Simulation summary

With TPSS, we obtain for Y2CoNi4Si3 (P-4m2) (-1% uniaxial strain along [100]) an average DOS within approximately ±0.2 eV of the Fermi level of 0.737 states/eV per atom, a spin polarization ratio near the Fermi energy of -11.61 % and a maximum local spin moment of 1.620 μ_B.
With HSE06, we obtain for InCdCsCl$_{6}$ (P312) (remark: doubtful: it includes the strain energy of another functional's geometry) an E$_{form}$ of -1.46 eV atom⁻¹.
Calculations on Pt$_{3}$ZrSe$_{5}$Te$_{3}$ (P3m1) with vdW-DF-cx (remark: doubtful: it includes the strain energy of another functional's geometry) yield an E$_{form}$ of -0.44 eV atom⁻¹.
Calculations on CrTi$_{2}$CN$_{2}$ (Fmm2) (under 4 GPa pressure) with r2SCAN+rVV10 yield an average DOS within approximately ±0.4 eV of the Fermi level of 0.268 states/eV per atom and a maximum local spin moment of 2.258 μ_B.
Calculations on Zn$_{4}$MgS$_{3}$Se$_{2}$ (I-4m2) (in the CdZn$_{4}$S$_{3}$Se$_{2}$ lattice) with PBEsol yield an elastic stiffness coefficient c$_{13}$ of 51.51 GPa, an elastic stiffness coefficient c$_{33}$ of 89.46 GPa, an elastic stiffness coefficient c$_{44}$ of 34.62 GPa, a polycrystalline Poisson's ratio ν (Hill average) of 0.312, a longitudinal sound speed in the polycrystalline material of 4.889 km s⁻¹ and a v$_{t}$ (polycrystal) of 2.553 km s⁻¹.
Calculations on Ba3ZnAs2O (P4/mmm) (at 0.5 GPa) with PBE0 yield a calculated smallest valence-to-conduction band gap at the same k-point of 1.815 eV and a median ħω of optical transitions of 5.707 eV.
With PBEsol, we obtain for VHfF$_{6}$ (I4/mmm) an E$_{form}$ of -3.32 eV atom⁻¹.
With HSE06, we obtain for hexagonal diamond Si (+1.5% shear deformation between [11-20] and [0001]) a calculated smallest valence-to-conduction band gap at the same k-point of 1.672 eV, a hole effective mass m$_{h}$* harmonically averaged over directions of 0.259 mₑ, an E$_{strain}$ of 0.763 meV/atom and a shear stress τ of 0.810 GPa. Measurements on unstrained Si (Fd-3m) find a smallest direct gap of 3.37 eV (0 K, at Gamma point) and a hole mass of 0.537 m_e.